First-principles data

* reactant complex (RC) of Nb(N(CH₃)₂)5 + HCOOH → Nb(N(CH₃)₂)4(HCOO) + HN(CH₃)₂, a gas-phase protolysis, 2S+1 = 1: ωB97X-D3(BJ) H-N distance (bond that the reaction forms) 1.57 Å, H-N Mayer bond order (bond that the reaction forms) 0.19
* the gas-phase protolysis RuCl4 + HN(CH3)2 → Ru(N(CH3)2)Cl3 + HCl: ωB97X-D3(BJ) H-N distance (reacting bond in the second reactant) 1.01 Å, H-N Mayer bond order (reacting bond in the second reactant) 0.98
* gas-phase reaction MoCp2 + cyclo[NHSiH2NHSiH2] → MoH(cyclo[NSiH2NHSiH2])Cp2, second reactant: a molecular model of a silazane ring of two Si; surface modeled: silicon nitride: ωB97X-D3(BJ) H-N distance (broken bond, in the product) 2.39 Å, H-N Mayer bond order (broken bond, in the product) 0.00, Mo-H distance (new bond in the product) 1.66 Å, Mo-H Mayer bond order (new bond in the product) 0.82, Mo-N distance (new bond in the product) 2.08 Å, Mo-N Mayer bond order (new bond in the product) 0.72
* the product complex of the gas-phase protolysis SiH3N(CH3)2 + H2O2 → SiH3OOH + HN(CH3)2, singlet: ωB97X-D3(BJ) H-N distance (bond that the reaction forms) 1.01 Å, H-N Mayer bond order (bond that the reaction forms) 0.97
* the product complex of the gas-phase protolysis Sc(N(CH3)2)3 + HI → Sc(N(CH3)2)2I + HN(CH3)2, singlet: ωB97X-D3(BJ) H-N distance (bond that the reaction forms) 1.02 Å, H-N Mayer bond order (bond that the reaction forms) 0.94
* the product complex of the gas-phase protolysis V(N(CH3)2)4 + CH3OH → V(N(CH3)2)3(CH3O) + HN(CH3)2, doublet: ωB97X-D3(BJ) H-N distance (bond that the reaction forms) 1.01 Å, H-N Mayer bond order (bond that the reaction forms) 0.94
* the product complex of the gas-phase protolysis Ru(Me-amd)2(CO)2 + HCOOH → Ru(Me-amd)(HCOO)(CO)2 + HMe-amd, singlet; HMe-amd: N,N'-dimethylacetamidine, Me-amd: N,N'-dimethylacetamidinate: ωB97X-D3(BJ) H-N distance (bond that the reaction forms) 1.02 Å, H-N Mayer bond order (bond that the reaction forms) 0.90
* reactant complex of the gas-phase protolysis Cu(iPr-amd) + HN(CH3)2 → Cu(N(CH3)2) + HiPr-amd, singlet; HiPr-amd: N,N'-diisopropylacetamidine, iPr-amd: N,N'-diisopropylacetamidinate: ωB97X-D3(BJ) H-N distance (bond that the reaction forms) 3.93 Å, H-N Mayer bond order (bond that the reaction forms) 0.00